DFT results

crystal; system; functional; remark; Si 2p binding energy shift relative to defect-free bulk in the initial-state approximation (single atom 2.3 Å from the defect centre) [eV]; initial-state chemical shift of the Si 2p binding energy with respect to the defect-free host, averaged over 2 atoms located 2.4 Å from the center of the defect [eV]; C 1s BE(defective) − BE(pristine), initial state only, 2-atom mean for the lower-valued of 2 kinds of site at 2.7 Å from the defect centre [eV]; initial-state C 1s core-level binding energy shift relative to the pristine crystal for an atom 2.7 Å from the defect center (higher value of 2 inequivalent site types at that distance) [eV]; C 1s binding energy shift relative to defect-free bulk in the initial-state approximation (single atom 2.8 Å from the defect centre) [eV]; initial-state chemical shift of the C 1s binding energy with respect to the defect-free host, averaged over 2 atoms located 3.1 Å from the center of the defect [eV]
4H-SiC; (O_C + Sc_Si) complex, 4H, q = +1, C site (4 × Si at 1.88–1.90 Å) + Si site (4 × C at 1.88–1.89 Å); r²SCAN; such values missed their lab check; 1.46; 1.46; -0.52; -0.45; 0.98; 0.78